Calculated properties

optB88-vdW//rev-vdW-DF2 predicts that the reaction Cu(acac)2* → Cu(CH3C(O)CHC(CH2)O)(acac)* + H* on Al-terminated θ-CuAl2(001) precovered with 16.4 H per nm² (1.83 nm² cell, acac: acetylacetonate) (remark: the same calculation in rev-vdW-DF2 missed its lab check on clean surfaces' barriers; the barrier may be too high, as the path starts above the reactants' lowest state; the surface itself rearranges; the layer rearranges into a higher form than its reference, and a lower one may exist; may include a further rebuilding of the surface) has an energy of the transition state relative to the gas-phase reactant of -2.70 eV. optB88-vdW//rev-vdW-DF2 gives RhCl(CO)2* dissociation into RhCl(CO)* and CO* on O-precovered Rh(211) (7.5 O/nm²) (lateral cell area: 1.07 nm²) (remark: the same calculation in rev-vdW-DF2 missed its lab check on clean surfaces' barriers; the barrier may be too high, as the path starts above the reactants' lowest state; the layer rearranges into a higher form than its reference, and a lower one may exist) an energy of the transition state relative to the gas-phase reactant of -2.18 eV and an energy of the transition state less that on the clean surface, both relative to the gas of 2.09 eV.